DFT results

Formula & Space group & Case & Theory & Largest displacement of a host atom [Å] \\
\hline
Cd₃Zn₅S₂Te₆ & Cm & neutral O at an interstitial site, 32-atom supercell & r²SCAN & 0.683 \\
Ba₃InS₄Cl & I4/mcm & neutral missing S atom, 36-atom supercell & r²SCAN & 0.691 \\
HfTaSSe₃ & P3m1 & neutral S self-interstitial, 24-atom supercell & r2SCAN+D3(BJ) & 1.065 \\
K₂B₂Se₇ & P1̄ & neutral missing Se atom (site 3 of 4), 44-atom supercell & HSE06 & 1.320 \\
Cd2Zn5S5Se2 & R3m & neutral O interstitial, 42-atom cell & r²SCAN & 0.541 \\
KCuTe & P6₃/mmc & neutral Te self-interstitial, 24-atom supercell & r²SCAN & 1.331 \\
Ni3In7 & Im-3m & neutral In interstitial, 40-atom cell & r²SCAN & 2.683 \\
Hg₂GeSe₄ & I4̄ & neutral Cu at an interstitial site, 35-atom supercell & r²SCAN & 0.191 \\
UCoAs₂ & P4/nmm & neutral N at an interstitial site, 32-atom supercell & PBEsol & 0.423 \\
Tl2SiSe3 & P-1 & neutral Se vacancy (site 2 of 3), 36-atom cell & r²SCAN & 0.484 \\
Ca₄CuGa & I422 & neutral O at an interstitial site, 24-atom supercell & r²SCAN & 0.241 \\
K₂ThSnSe₄ & P2/m & neutral H at an interstitial site, 32-atom supercell & r²SCAN & 0.215 \\
GaN & P4₂/mnm & neutral Cu at an interstitial site, 32-atom supercell & r²SCAN & 0.358 \\
Mg₂Rh₂Si & P4/mbm & neutral missing Rh atom, 40-atom supercell & r²SCAN & 0.126 \\
SrBi₂SnO₆ & R3 & neutral O self-interstitial, 30-atom supercell & r²SCAN & 0.846 \\
Y₂ScN₃ & Cmc2₁ & neutral H at an interstitial site, 36-atom supercell & r²SCAN & 0.154 \\
ordered ZnSe₀.₁₂₅Te₀.₈₇₅ & Cm & neutral Zn self-interstitial, 32-atom supercell & r²SCAN & 0.133 \\
Cd₃ZnS₂Se₂ & Amm2 & neutral missing Se atom, 32-atom supercell & PBEsol & 1.355 \\
Ti₈PdSi₂Sb₄ & C2 & neutral Si self-interstitial, 30-atom supercell & r²SCAN & 0.484 \\
Ca2TiO4 & Fddd & neutral Ca interstitial, 28-atom cell & HSE06 & 0.536 \\
Ba2Zr6O13 & C2/m & neutral Li interstitial, 42-atom cell & r²SCAN & 0.189 \\
HfTa2Nb2C5 & C2/m & neutral C interstitial, 30-atom cell & r²SCAN & 0.354 \\
Ba₂AuP & R3̄m & neutral Ba self-interstitial, 28-atom supercell & r²SCAN & 2.432 \\
Ba₃CaIr₂O₉ & P3̄m1 & neutral N at an interstitial site, 30-atom supercell & r²SCAN & 0.834 \\